Computed values

With DFT-r2SCAN, we obtain for Ti4VC2N3 (space group R3m) a R(589 nm) of 44.26 %, a real part of the complex refractive index at 589 nm of 2.012, an extinction coefficient κ (λ = 589 nm) of 2.317, a real part of the complex refractive index at 193 nm of 2.055 and an extinction coefficient κ (λ = 193 nm) of 2.047.

With SCAN, we obtain for ordered Sr0.5Ca0.5RuO3 (space group #123) (remark: doubtful: the run may have ended in a false, metastable or unconverged electronic or spin state) a R(589 nm) of 9.507 %, a real part of the complex refractive index at 589 nm of 1.870, an extinction coefficient κ (λ = 589 nm) of 0.170, a real part of the complex refractive index at 193 nm of 1.912 and an extinction coefficient κ (λ = 193 nm) of 1.489.

Calculations on In3PAsSb (space group #6) (-1.2% uniaxial strain along [100]) with SCAN yield a R(589 nm) of 39.72 %, a real part of the complex refractive index at 589 nm of 3.966, a real part of the complex refractive index at 193 nm of 1.022 and an extinction coefficient κ (λ = 193 nm) of 2.310.

With HSE12, we obtain for ordered HgSe0.75S0.25 (space group #6) (remark: doubtful: the cells may differ in a second way, such as a distortion that only some of them made, so their differences needn't come from the stated change) a R(589 nm) of 24.01 %.

With DFT-PBEsol, we obtain for the W-V-Mn compound W3VMn8 (space group #156) a R(589 nm) of 61.54 %, a real part of the complex refractive index at 589 nm of 3.510, an extinction coefficient κ (λ = 589 nm) of 4.020, a real part of the complex refractive index at 193 nm of 1.000 and an extinction coefficient κ (λ = 193 nm) of 2.689.

With r2SCAN+rVV10, we obtain for HgSnSeTe (space group P63mc) (at 3 GPa) a R(589 nm) of 38.08 %, a real part of the complex refractive index at 589 nm of 3.692, an extinction coefficient κ (λ = 589 nm) of 1.355, a real part of the complex refractive index at 193 nm of 1.362 and an extinction coefficient κ (λ = 193 nm) of 2.178.

With DFT-HSE06, we obtain for the strontium oxide SrO2 (space group #62) (+1.6% biaxial strain in the (001) plane) a R(589 nm) of 6.304 %, a real part of the complex refractive index at 589 nm of 1.671, an extinction coefficient κ (λ = 589 nm) of 0.000, a real part of the complex refractive index at 193 nm of 1.862 and an extinction coefficient κ (λ = 193 nm) of 0.156.

Calculations on PrMo2Si2C (space group P4/mmm) (-1.5% biaxial strain in the (001) plane) with DFT-r2SCAN yield a R(589 nm) of 51.94 %, a real part of the complex refractive index at 589 nm of 3.171, an extinction coefficient κ (λ = 589 nm) of 2.999, a real part of the complex refractive index at 193 nm of 1.898 and an extinction coefficient κ (λ = 193 nm) of 2.369.

Calculations on the Cr-Fe-Al compound Cr4FeAl5 (space group #123) (on the lattice of Ti4FeAl5) with DFT-PBEsol yield a R(589 nm) of 54.04 %, a real part of the complex refractive index at 589 nm of 2.468, an extinction coefficient κ (λ = 589 nm) of 3.075, a real part of the complex refractive index at 193 nm of 1.380 and an extinction coefficient κ (λ = 193 nm) of 2.713.

With DFT-PBEsol, we obtain for the cesium mercury fluoride Cs2HgF6 (space group #225) a R(589 nm) of 7.229 %, a real part of the complex refractive index at 589 nm of 1.730, an extinction coefficient κ (λ = 589 nm) of 0.076, a real part of the complex refractive index at 193 nm of 1.727 and an extinction coefficient κ (λ = 193 nm) of 0.170.

With DFT-PBEsol, we obtain for MgGeSe3 (space group #62) a R(589 nm) of 37.58 %, a real part of the complex refractive index at 589 nm of 2.669, an extinction coefficient κ (λ = 589 nm) of 1.909, a real part of the complex refractive index at 193 nm of 1.585 and an extinction coefficient κ (λ = 193 nm) of 2.197.

Calculations on the magnesium platinum gallium germanide Mg4Pt2GaGe (space group #187) with DFT-PBEsol yield a R(589 nm) of 56.15 %, a real part of the complex refractive index at 589 nm of 2.808, an extinction coefficient κ (λ = 589 nm) of 3.334 and an extinction coefficient κ (λ = 193 nm) of 1.977.

With DFT-PBEsol, we obtain for In3AlP2Sb2 (space group P3m1) a R(589 nm) of 40.86 %, a real part of the complex refractive index at 589 nm of 4.342, an extinction coefficient κ (λ = 589 nm) of 0.910, a real part of the complex refractive index at 193 nm of 0.893 and an extinction coefficient κ (λ = 193 nm) of 2.331.

With DFT-PBEsol, we obtain for the Pd-Pt-Ga compound PdPt3Ga8 (space group #221) a R(589 nm) of 60.07 %, an extinction coefficient κ (λ = 589 nm) of 2.645 and an extinction coefficient κ (λ = 193 nm) of 1.742.

With DFT-r2SCAN, we obtain for Hf2RhAu3 (space group P4mm) a R(589 nm) of 44.31 %, a real part of the complex refractive index at 589 nm of 4.055, an extinction coefficient κ (λ = 589 nm) of 1.889 and an extinction coefficient κ (λ = 193 nm) of 2.506.

Calculations on Ba3SrNi2Bi2O12 (space group P-4m2) with DFT-PBEsol yield a R(589 nm) of 45.58 %, a real part of the complex refractive index at 589 nm of 1.206, an extinction coefficient κ (λ = 589 nm) of 1.999, a real part of the complex refractive index at 193 nm of 2.332 and an extinction coefficient κ (λ = 193 nm) of 0.613.

Calculations on Cu4Pd3Sn3 (space group P3m1) with DFT-PBEsol yield a R(589 nm) of 72.04 %, a real part of the complex refractive index at 589 nm of 1.593, an extinction coefficient κ (λ = 589 nm) of 4.009, a real part of the complex refractive index at 193 nm of 0.924 and an extinction coefficient κ (λ = 193 nm) of 1.691.

Calculations on SnSi5C2 (space group Pmm2) with DFT-r2SCAN yield a R(589 nm) of 57.09 %, a real part of the complex refractive index at 589 nm of 3.636, an extinction coefficient κ (λ = 589 nm) of 3.522, a real part of the complex refractive index at 193 nm of 1.043 and an extinction coefficient κ (λ = 193 nm) of 2.612.

In experiments on As2SSe2 (amorphous), the refractive index is 2.7 (at 1550 nm). With MN12-SX, we obtain for As2SSe2 (space group #12) a R(589 nm) of 42.79 %, a real part of the complex refractive index at 589 nm of 4.564, an extinction coefficient κ (λ = 589 nm) of 0.977, a real part of the complex refractive index at 193 nm of 1.284 and an extinction coefficient κ (λ = 193 nm) of 2.202.

With DFT-r2SCAN, we obtain for VZrCN (space group P4mm) (on the lattice of TiZrCN) (remark: doubtful: two programs disagree under PBEsol) a R(589 nm) of 41.74 % and an extinction coefficient κ (λ = 589 nm) of 2.190.

With DFT-PBEsol, we obtain for Sr2HfSbO6 (space group #14) a R(589 nm) of 12.46 %, a real part of the complex refractive index at 589 nm of 2.091, an extinction coefficient κ (λ = 589 nm) of 0.026, a real part of the complex refractive index at 193 nm of 2.751 and an extinction coefficient κ (λ = 193 nm) of 1.270.

With DFT-r2SCAN, we obtain for TiNi3 (space group Pmmn) a R(589 nm) of 58.11 %, a real part of the complex refractive index at 589 nm of 4.297, an extinction coefficient κ (λ = 589 nm) of 3.603, a real part of the complex refractive index at 193 nm of 0.817 and an extinction coefficient κ (λ = 193 nm) of 1.995.

Calculations on the lead tin zinc telluride PbSn2ZnTe4 (space group #25) (at 0.5 GPa) with DFT-PBEsol yield a R(589 nm) of 67.11 %, a real part of the complex refractive index at 589 nm of 4.116, an extinction coefficient κ (λ = 589 nm) of 4.888, a real part of the complex refractive index at 193 nm of 1.227 and an extinction coefficient κ (λ = 193 nm) of 2.030.

With DFT-PBEsol, we obtain for Mn4NiIn5 (space group P4/mmm) a R(589 nm) of 51.35 %, a real part of the complex refractive index at 589 nm of 2.591, an extinction coefficient κ (λ = 589 nm) of 2.900, a real part of the complex refractive index at 193 nm of 1.004 and an extinction coefficient κ (λ = 193 nm) of 2.559.

Calculations on CuGeP2 (space group #122) with DFT-r2SCAN yield a R(589 nm) of 14.04 %, a real part of the complex refractive index at 589 nm of 1.906, an extinction coefficient κ (λ = 589 nm) of 0.651, a real part of the complex refractive index at 193 nm of 1.906 and an extinction coefficient κ (λ = 193 nm) of 2.367.

Calculations on ordered NbMo0.5W0.5Se4 (space group #6) (+1% biaxial strain in the (001) plane) with r2SCAN+D3(BJ) yield a R(589 nm) of 35.53 %, a real part of the complex refractive index at 589 nm of 3.813, an extinction coefficient κ (λ = 589 nm) of 0.700, a real part of the complex refractive index at 193 nm of 1.764 and an extinction coefficient κ (λ = 193 nm) of 2.253.

With DFT-PBEsol, we obtain for the Mg-Ti-Cd-Ga compound MgTiCdGa (space group #47) (-1.5% biaxial strain in the (010) plane, other dimensions held) a R(589 nm) of 48.67 %, a real part of the complex refractive index at 589 nm of 3.212, an extinction coefficient κ (λ = 589 nm) of 2.700, a real part of the complex refractive index at 193 nm of 0.653 and an extinction coefficient κ (λ = 193 nm) of 2.516.

Calculations on Hf3TaSe8 (space group R-3m) with r2SCAN+D3(BJ) yield a R(589 nm) of 39.26 %, a real part of the complex refractive index at 589 nm of 3.189, an extinction coefficient κ (λ = 589 nm) of 1.858, a real part of the complex refractive index at 193 nm of 2.213 and an extinction coefficient κ (λ = 193 nm) of 1.993.

In experiments on unstrained Si3N4 (amorphous), the refractive index is 2.02 (at 633 nm). Calculations on γ-Si3N4 (space group #227) (+1.5% biaxial strain in the (111) plane) with HSE06+BSE yield a R(589 nm) of 15.60 % and a real part of the complex refractive index at 589 nm of 2.306.

Calculations on Cu4Al (space group P213) (+1% biaxial strain in the (001) plane) with DFT-r2SCAN yield a R(589 nm) of 67.30 %, a real part of the complex refractive index at 589 nm of 2.350, an extinction coefficient κ (λ = 589 nm) of 4.185, a real part of the complex refractive index at 193 nm of 1.067 and an extinction coefficient κ (λ = 193 nm) of 1.769.

Calculations on the scandium vanadium oxide Sc3VO6 (space group #146) with DFT-r2SCAN yield a R(589 nm) of 16.96 %, a real part of the complex refractive index at 589 nm of 2.399 and a real part of the complex refractive index at 193 nm of 2.572.

With DFT-r2SCAN, we obtain for Fe5CoGa2 (space group Pbam) a R(589 nm) of 65.77 %, a real part of the complex refractive index at 589 nm of 2.483, an extinction coefficient κ (λ = 589 nm) of 4.109, a real part of the complex refractive index at 193 nm of 1.621 and an extinction coefficient κ (λ = 193 nm) of 1.875.